Cd₂LiGe in F4̄3m, same cell size and shape as Mg₂LiGe / MS2 / DOS within ~0.2 eV of EF 0.397 states/eV per atom / Fermi velocity averaged over the Fermi surface 9.314 10⁵ m/s
HfSnSe₄, isolated sheet, -1% in-plane biaxial strain / HSEsol / vacuum work function 6.16 eV
Ba₂BiTaS₆ in Fm3̄m / PBEsol / crystallographic density Dx 5.467 g cm⁻³ / ⟨dNN⟩ 2.667 Å / unit cell dimension a 10.13 Å / average S-site bond length (first coordination sphere) 2.405 Å
ThPt₂Si₂ in P4/nmm, -2% equibiaxial strain in (001) / CHGNet 0.3.0 (machine-learned potential) / volume 18.0 Å^3/atom